Computed values

DFT-r2SCAN run on K2MgSiO4 (101) surface in Pca2_1 finished: surface energy per unit area = 0.81 J m-2
DFT-r2SCAN run on Ta4CoBe (312) surface in I422, no spin finished: surface energy per unit area = 2.90 J m-2
DFT-PBEsol run on Ti6CO2 (0001) surface in P-31m finished: surface energy per unit area = 2.07 J m-2
r2SCAN+rVV10 run on Sr4Te3 in R-3m, (01-18) surface finished: surface energy per unit area = 0.41 J m-2
r2SCAN+rVV10 run on Sr3Ag2Sn3 (021) surface in Cmcm finished: surface energy per unit area = 0.85 J m-2
DFT-PBEsol run on beta-diniobium nitride (11-21) surface in P-31m finished: surface energy per unit area = 2.54 J m-2
DFT-r2SCAN run on Bi2Mg4O9 (10-14) surface in P-3c1 finished: surface energy per unit area = 1.38 J m-2
RPBE run on Zn2InBi5 in Cm, (010) surface (remark: perhaps lowered by a distortion) finished: surface energy per unit area = 0.14 J m-2
DFT-r2SCAN run on GdPd2Al3 (30-31) surface in P6/mmm finished: surface energy per unit area = 1.58 J m-2
DFT-r2SCAN run on SrMg8Zn4 (310) surface in I4/mmm finished: surface energy per unit area = 0.86 J m-2
DFT-PBEsol run on Ti3C2Sb (0001) surface in P6_3/mmc finished: surface energy per unit area = 1.18 J m-2
DFT-r2SCAN run on half-Heusler ZrIrAs in F-43m, (100) surface finished: surface energy per unit area = 1.96 J m-2
r2SCAN+rVV10 run on RhGeTe4 in C2/m, (100) surface finished: surface energy per unit area = 0.26 J m-2
DFT-r2SCAN run on HgCd7In16Br32 (021) surface in C2/m finished: surface energy per unit area = 0.12 J m-2
DFT-r2SCAN run on GdNiGa3Ge (100) surface in I4/mmm finished: surface energy per unit area = 0.90 J m-2
r2SCAN+rVV10 run on La3In4Ge (213) surface in I4/mcm finished: surface energy per unit area = 1.07 J m-2
r2SCAN+rVV10 run on MgHgSn2As4 (100) surface in I-4 finished: surface energy per unit area = 0.69 J m-2
DFT-r2SCAN run on Bi12GaO20 (211) surface in I23 finished: surface energy per unit area = 0.46 J m-2
r2SCAN+U run on ZnNi15Si8O32 in C2/m, (001) surface, another cut (remark: may be polar) finished: surface energy per unit area = 2.41 J m-2
r2SCAN+rVV10 run on Ga3Tc(NO2)4(NO3)16 in I-4, (101) surface (remark: perhaps lowered by a distortion) finished: surface energy per unit area = 0.25 J m-2
r2SCAN+rVV10 run on Bi3AsTe3 in P21/m, (101) surface finished: surface energy per unit area = 0.25 J m-2
DFT (LDA) run on Ti2Ta3Mo4 (105) surface in I4/mmm finished: surface energy per unit area = 2.90 J m-2
r2SCAN+rVV10 run on cadmium chloride (111) surface in I-42d finished: surface energy per unit area = 0.29 J m-2
DFT-r2SCAN run on Hf3GeO8 in I-42m, (111) surface finished: surface energy per unit area = 1.58 J m-2
r2SCAN+rVV10 run on Li2TaO3 (103) surface in Immm finished: surface energy per unit area = 1.31 J m-2
DFT-PBEsol run on C15 HfNi2 (100) surface, no spin finished: surface energy per unit area = 2.38 J m-2
DFT-r2SCAN run on Mg7Cd24ZnTe32 (010) surface in Fmm2 finished: surface energy per unit area = 0.29 J m-2
DFT-r2SCAN run on Sr8CeZr7O24 (20-3) surface in P-1 finished: surface energy per unit area = 1.24 J m-2
DFT-r2SCAN run on K2MgSnS4 (101) surface in I-4 finished: surface energy per unit area = 0.45 J m-2
DFT-r2SCAN run on orthorhombic potassium perchlorate (211) surface finished: surface energy per unit area = 0.18 J m-2
DFT-r2SCAN run on Ag2Hg2Te3O12 in P21/c, (001) surface finished: surface energy per unit area = 0.42 J m-2
r2SCAN+rVV10 run on BiSb15Br48 (100) surface in Cm finished: surface energy per unit area = 0.15 J m-2